Computed values

[PBEsol] CdPb₅SeTe₅ [P3m1, #156], (0001) in-plane biaxial strain of -1.6%: hole effective mass (harmonic mean over directions) = 0.187 m₀, strain energy Es = 3.297 meV per atom, mean in-plane normal stress in the tension-positive convention = -1.045 GPa
[r²SCAN+D3(BJ)] Bi₄S₃Te₃ [Cm, #8]: hole effective mass (harmonic mean over directions) = 1.618 m₀